bare TiN(100) slab, reaction MoF6 → MoF6* (between the inhibitors) at a full inhibitor layer of butanal (bound by butanal → C4H7O* + ½ H2; 5.6 per nm²), lateral cell area 1.78 nm², under 10 Pa of gas
functional: transition-state theory on optB88-vdW//r²SCAN+rVV10
remark: not checked against measurements; from a constrained structure, not a true saddle; the adsorbed precursor is ionized, so this holds only at about one per cell; the top may be a constrained point on the way into the layer; with estimated vibrations
Arrhenius activation energy at 400 °C, relative to the adsorbed state: 0.76 eV
log10(k/s⁻¹) from the adsorbed state at 400 °C: 6.5

YSi (yttrium monosilicide) [No. 63], Si-rich by 0.2 at.%
functional: PBEsol + transition-state theory with r²SCAN vibrations
remark: the same calculation in r2SCAN missed its lab check on diffusion in compounds; a lower path may exist
diffusion activation energy Q in the b direction at 300 °C for net transport of entire formula units (not tracer diffusion): 2.89 eV
base-10 logarithm of the formula-unit diffusion coefficient for net, non-tracer transport along [010], in cm²/s, at 100 °C: -41.1
base-10 logarithm of the formula-unit diffusion coefficient for net, non-tracer transport along [010], in cm²/s, at 300 °C: -27.4
base-10 logarithm of the formula-unit diffusion coefficient for net, non-tracer transport along [010], in cm²/s, at 400 °C: -23.7

β-silicon nitride, C atom occupying a Si lattice site complexed with an O atom occupying a N lattice site, C1-symmetric defect with net charge -2
functional: RPBE at r²SCAN's lattice
average distance between the defect O atom and 2 neighboring Si atoms: 1.627 Å
average distance between the defect C atom and 2 neighboring N atoms: 1.454 Å

C14 HfAl2 [P63/mmc], r2SCAN structure
functional: DFT-r2SCAN
Fermi velocity averaged over the Fermi surface: 4.14 ×10⁵ m/s